When AsCoMn in P4/nmm (+2% (001) biaxial strain, out-of-plane dimension fixed) is calculated with DFT (PBEsol), the mean distance to the nearest neighbour is 2.389 Å, the shortest distance from Co to its first shell of neighbours is 2.362 Å and the longest distance from Co to its first shell of neighbours is 2.678 Å.
When L12 Fe3Ni is calculated with DFT (PBEsol), the lattice constant a is 3.480 Å, the density is 8.917 g/cm³, the mean distance to the nearest neighbour is 2.460 Å, the shortest distance from Ni to its first shell of neighbours is 2.460 Å and the longest distance from Ni to its first shell of neighbours is 2.460 Å.
We ran PET-MAD-S 1.6+D3(BJ) (machine-learned potential) on a two-dimensional structure of S6Sn2Zr (strained -0.5% along both in-plane axes) and found that its energy relative to the unstrained cell is 0.555 meV/atom and its mean in-plane stress, positive in tension is -0.461 N/m.
We ran DFT (PBE) on PtS4Ti in P2/m (remark: doubtful: it includes the strain energy of another functional's geometry) and found that its formation energy is -0.82 eV per atom.
We ran rev-vdW-DF2 on a two-dimensional structure of GeSc2SeTe3 (remark: doubtful) and found that its work function is 4.87 eV.
We ran MACE-MPA-0 (machine-learned potential) on CHfTiW in R3m and found that its bulk modulus is 161 GPa.
We ran DFT (PBE) on AlLa2O6Ru in I4/m (uniaxially strained by -2.4% along [001]) and found that its volume is 11.8 Å³ per atom.
When PbTiO2S in P4/mmm is calculated with MACE-MPA-0+D3(BJ) (machine-learned potential), the lowest optical phonon at the zone centre (negative if imaginary) is -270.0 cm⁻¹.
When MoNbS4 in Cmmm is calculated with r2SCAN meta-GGA, the density is 4.520 g/cm³, the mean distance to the nearest neighbour is 2.402 Å, the lattice constant a is 8.374 Å, the lattice constant b is 8.429 Å, the lattice constant c is 3.301 Å and the mean distance from the Nb site to its 6 nearest neighbours is 2.444 Å.
When B2NP in P-6m2 is calculated with PBE+D3(BJ), the lowest optical phonon at the zone centre (negative if imaginary) is -222.1 cm⁻¹.
When manganese metastannate in R3c is calculated with DFT (PBEsol), the largest spin moment on one atom is 4.236 μB.
We ran r²SCAN+rVV10 on F6NbScZr2 in Amm2 (at p = 3 GPa) and found that its volume is 13.4 Å³ per atom.
We ran HSE06 hybrid DFT on AgBr4Sb in P2/m (at p = 1 GPa) and found that its calculated band gap is 1.84 eV.
When 2H-silicon carbide (at p = 15 GPa) is calculated with HSE06 hybrid DFT, the calculated smallest direct gap is 5.225 eV. In the lab, SiC (3C, F-43m) at ambient pressure shows a smallest direct gap of 6.0 eV (298 K).
We ran DFT (PBEsol) on niobium pentoxide in Cmmm (uniaxially strained by +1% along [001]) and found that its hole mass (harmonic mean over directions) is 2.074 m_e, its energy relative to the unstrained cell is 2.687 meV/atom and its uniaxial stress, positive in tension is 6.201 GPa.
We ran DFT (PBE) on Pb5SeTe4 in I4/mmm and found that its volume is 34.4 Å³ per atom.